r²SCAN-D4//ωB97X-D3(BJ) gives the process e⁻ + CoBr(CO)2 → CoBr(CO)⁻ + CO (DEA, gas phase) (remark: not checked against measurements) a minimum energy thermochemically required for the reaction at 0 K of -0.74 eV.
B2GP-PLYP-D3(BJ)//ωB97X-D3(BJ) predicts that the gas-phase ion-pair formation e⁻ + GeH3(NEt2) → GeH3⁻ + NEt2⁺ (rearranged) + e⁻ (remark: not checked against measurements) has a minimum energy thermochemically required for the reaction at 0 K of 6.56 eV.
B2GP-PLYP-D3(BJ)//ωB97X-D3(BJ) predicts that the gas-phase ion-pair formation e⁻ + Ta(CH2Ph)Cl4 → Ta(CH2Ph)Cl3⁺ + Cl⁻ + e⁻ (remark: not checked against measurements) has a minimum energy thermochemically required for the reaction at 0 K of 6.53 eV.
B2GP-PLYP-D3(BJ)//ωB97X-D3(BJ) gives the reaction CdH(g) + e⁻ → Cd⁺(g) + H⁻(g) + e⁻ (remark: not checked against measurements) a minimum energy thermochemically required for the reaction at 0 K of 8.95 eV.
ωB97M-V//ωB97X-D3(BJ) predicts that the fragmentation of gaseous TeO(OH)2 into TeO(OH) and OH⁻ upon electron capture (remark: not checked against measurements) has a minimum energy thermochemically required for the reaction at 0 K of 1.45 eV.
r²SCAN-D4//ωB97X-D3(BJ) predicts that the gas-phase ion-pair formation e⁻ + Ru(EtCp)(CO)2 → Ru(CO)2⁺ + EtCp⁻ + e⁻ (remark: not checked against measurements) has a minimum energy thermochemically required for the reaction at 0 K of 10.05 eV.
r²SCAN-D4//ωB97X-D3(BJ) predicts that the fragmentation of gaseous YH2(OH) into YH2 and OH⁻ upon electron capture (remark: not checked against measurements) has a minimum energy thermochemically required for the reaction at 0 K of 3.84 eV.
B2GP-PLYP-D3(BJ)//ωB97X-D3(BJ) gives the gas-phase ion-pair formation e⁻ + RuOF → RuF⁺ + O⁻ + e⁻ (remark: not checked against measurements; a ground state's spin is unsure; spin-contaminated) a minimum energy thermochemically required for the reaction at 0 K of 12.18 eV.